Formula  Space group  System  Method  Remark  Result
monoclinic Al3 V2  C2/m, monoclinic  uniaxial strain ε = -1% along [001]  DFT-HSE06  -  volume 14.2 Å³/atom
Sc4GaAl3N8  R3m  -  DFT-r2SCAN  without LO-TO splitting  top optical phonon 761 cm-1
AgIn5  P4/mmm  -  DFT-PBEsol  -  resistivity times mean free path, ρλ (along c) 8.521 10⁻¹⁶ Ω m²
tetragonal hafnium monosulfide  I4₁md, tetragonal  -  PET-OMat-S (machine-learned potential)  -  volume 17.2 Å³/atom
trigonal C3 Si2 Ti1  P3m1, trigonal  biaxially strained by -0.5% in the (10-10) plane  DFT-HSE06  -  computed smallest direct gap 2.075 eV
Al3Sb2As  Cm  -  DFT-r2SCAN  -  density 4.067 g/cm³; mean distance to the nearest neighbour 2.553 Å; lattice constant a 22.08 Å; lattice constant b 4.253 Å; lattice constant c 7.366 Å; β of the conventional cell 109.4 °
trigonal Mg1 O6 Se1 Sn1  P312, trigonal  -  DFT-PBEsol  without LO-TO splitting  top optical phonon 651 cm-1
rhombohedral ordered In₀.₈Al₀.₂P₀.₂As₀.₈  R3m, rhombohedral  uniaxial ε_[11-20] = -3%, ε_⊥ = 0  AK13  -  computed smallest direct gap 1.167 eV
trigonal C2 Hf3 N1  P-3m1, trigonal  shear strain of +3.6% between the [0001] and [1-100] directions  SevenNet-0 (machine-learned potential)  without LO-TO splitting  top optical phonon 603 cm-1
rhombohedral ordered Mg₀.₂₅Zn₀.₇₅O  R3m, rhombohedral  -  DFT (LDA)  -  volume 11.6 Å³/atom
orthorhombic C1 N3 Nb2 W2  Amm2, orthorhombic  in the Ta₂Nb₂CN₃ lattice  optB88-vdW  -  density of states within about 0.2 eV of the Fermi level 0.287 states/eV per atom
tetragonal C5 N1 V3 Zr3  P4/mmm, tetragonal  -  DFT-r2SCAN  -  volume 11.2 Å³/atom
α-titanium  -  shear strain of +5.4% between the [0001] and [11-20] directions  DFT-r2SCAN  -  mean distance to the nearest neighbour 2.808 Å; shortest distance from Ti to its first shell of neighbours 2.808 Å; longest distance from Ti to its first shell of neighbours 2.937 Å
orthorhombic ordered AlP₀.₅As₀.₂₅Sb₀.₂₅  Amm2, orthorhombic  biaxially strained by +0.75% in the (001) plane  DFT-r2SCAN  -  lattice constant a 4.058 Å; lattice constant b 8.122 Å; lattice constant c 11.32 Å; density 3.262 g/cm³; mean distance to the nearest neighbour 2.436 Å; shortest distance from P to its first shell of neighbours 2.385 Å
InGa2P3  I-4m2  -1.5% biaxial strain in the (001) plane  PET-OMat-S (machine-learned potential)  -  volume 22.3 Å³/atom
orthorhombic Fr2 Te2 Zn1  Ibam, orthorhombic  -  PET-MAD-S 1.6 (machine-learned potential)  -  shear modulus (Hill average) 8.34 GPa; Young's modulus (Hill average) 20.24 GPa; Poisson's ratio (Hill average) 0.214; longitudinal speed of sound in a polycrystal 2.019 km/s; transverse speed of sound in a polycrystal 1.218 km/s; elastic Debye temperature 112.5 K